Computed values

Within HSE06 hybrid DFT, Ga vacancy point defect near the junction of GaN(0001) and Al0.5Ga0.5N lattice-coherent with it in the plane (3.5 Å into the Al0.5Ga0.5N from interface 2, the N face, (000-1), of GaN against Al0.5Ga0.5N, at a site bonded to 4 N) (remark: one site in one model; the defect moves or rebonds away from this site; this method missed its lab check) is found to have an isotropic 14N hyperfine parameter at the most spin-polarized atom in charge state +4 of 28.2 MHz.
a Ga vacancy near the interface of Al2SiO5 on GaN(0001) (3.5 Å into the GaN from interface 1, the Ga face, (0001), of GaN against Al2SiO5, at a site bonded to 4 N) was studied in HSE06 hybrid DFT (remark: one site in one model; the defect moves or rebonds away from this site; this method missed its lab check), where its isotropic 14N hyperfine parameter at the most spin-polarized atom in charge state +2 equals 52.2 MHz.
N_O + H near the interface of amorphous Al2O3 on amorphous InGaZn4O7 (2.2 Å into the amorphous InGaZn4O7 from interface 1) was studied in HSE06 hybrid DFT (remark: one site in one model; the passivant doesn't stay bonded at the defect; this method missed its lab check), where its isotropic 14N hyperfine parameter at the most spin-polarized atom in charge state +4 equals 19.3 MHz.
N-decorated O vacancy near the interface of amorphous Al2O3 on amorphous InGaZnO4 (6.6 Å into the amorphous InGaZnO4 from interface 2) was studied in HSE06 hybrid DFT (remark: one site in one model; the defect moves or rebonds away from this site; this method missed its lab check), where its isotropic 14N hyperfine parameter at the most spin-polarized atom in charge state +4 equals 36.9 MHz.
Within HSE06 hybrid DFT, N_O + F near the interface of amorphous SiO2 on amorphous InGaZnO4 (3.0 Å into the amorphous InGaZnO4 from interface 1) (remark: one site in one model; its depth differs with its charge; this method missed its lab check) is found to have an isotropic 14N hyperfine parameter at the most spin-polarized atom in charge state +2 of 20.8 MHz.
the N-decorated V_O near the interface between Al2O3 and Al0.25Ga0.75N(0001) (0.8 Å into the amorphous Al2O3 from interface 1, the Ga face, (0001), of Al0.25Ga0.75N against Al2O3) was studied in HSE06 hybrid DFT (remark: one site in one model; this method missed its lab check), where its isotropic 14N hyperfine parameter at the most spin-polarized atom in charge state 0 equals 23.5 MHz.
N-decorated O vacancy near the interface of amorphous ZrO2 on amorphous Al2O3 (0.1 Å into the amorphous Al2O3 from interface 1) was studied in HSE06 hybrid DFT (remark: one site in one model; the defect moves or rebonds away from this site; its depth differs with its charge; this method missed its lab check), where its isotropic 14N hyperfine parameter at the most spin-polarized atom in charge state +4 equals 38.8 MHz.
Within HSE06 hybrid DFT, a vacant O site with 2 N occupying 2 adjacent O sites, near the amorphous HfO2/amorphous In2O3 interface (1.3 Å into the amorphous In2O3 from interface 1) (remark: one site in one model; the defect moves or rebonds away from this site; this method missed its lab check) is found to have an isotropic 14N hyperfine parameter at the most spin-polarized atom in charge state +5 of 49.7 MHz.
N_O near the interface of the SiO2-capped polar faces of Al0.25Ga0.75N (1.3 Å into the amorphous SiO2 from interface 1, the metal face, (0001), of Al0.25Ga0.75N against SiO2, at a site bonded to 1 Ga + 2 Si) was studied in HSE06 hybrid DFT (remark: one site in one model; this method missed its lab check), where its isotropic 14N hyperfine parameter at the most spin-polarized atom in charge state 0 equals 32.6 MHz.
N_O near the interface of the SiO2-capped polar faces of GaN (2.3 Å into the amorphous SiO2 from interface 1, the Ga face, (0001), of GaN against SiO2, at a site bonded to 2 Si) was studied in HSE06 hybrid DFT (remark: one site in one model; this method missed its lab check), where its isotropic 14N hyperfine parameter at the most spin-polarized atom in charge state +1 equals 26.7 MHz.